DFT-PBE predicts that cubic CaCl$_{2}$ (calcium chloride) in Fm-3m, cubic has a directionally averaged hole effective mass (harmonic mean) of 0.983 m_0. optB88-vdW gives ZrCl4 in P2/c (remark: doubtful) a directionally averaged hole effective mass (harmonic mean) of 1.763 m_0. DFT-PBE predicts that orthorhombic As1 Ga3 P2 in Imm2, orthorhombic (+1.2% uniaxial strain along [001]) has a directionally averaged hole effective mass (harmonic mean) of 0.144 m_0, an E(ε) − E(0) of 0.792 meV atom⁻¹ and an applied uniaxial stress (σ > 0 for tension) of 1.070 GPa. r2SCAN+rVV10 gives rhombohedral B2 O7 Pb1 Sc2 in R32, rhombohedral (remark: doubtful) a directionally averaged hole effective mass (harmonic mean) of 4.786 m_0. PBE+D3(BJ) predicts that SnPtS2Se2 in P2/m (remark: doubtful: the gap is so narrow that the bands may be inverted) has a directionally averaged hole effective mass (harmonic mean) of 0.273 m_0. mBJ predicts that tetragonal O2 Sn1 Zn1 in P4mm, tetragonal (remark: doubtful) has a directionally averaged hole effective mass (harmonic mean) of 1.017 m_0. PBE+D3(BJ) gives Li3PS4 in I-42m (+1.5% biaxial strain in the (110) plane, other dimensions held) (remark: doubtful) a directionally averaged hole effective mass (harmonic mean) of 1.551 m_0. DFT-PBEsol predicts that orthorhombic Mg1 Sb2 Si1 in Pna2$_{1}$, orthorhombic has a directionally averaged hole effective mass (harmonic mean) of 0.198 m_0. DFT-PBEsol gives orthorhombic Al2 Ga2 In1 N7 Sc2 in Imm2, orthorhombic a directionally averaged hole effective mass (harmonic mean) of 0.481 m_0. DFT (LDA) gives InLiP2O6 in C2 (remark: doubtful) a directionally averaged hole effective mass (harmonic mean) of 3.323 m_0. DFT (r2SCAN) gives SrCaTi2O6 in I-42m (remark: doubtful) a directionally averaged hole effective mass (harmonic mean) of 1.806 m_0. SCAN gives ScZnAlO4 in R3m (-3% biaxial strain in the (0001) plane) (remark: doubtful) a directionally averaged hole effective mass (harmonic mean) of 1.826 m_0.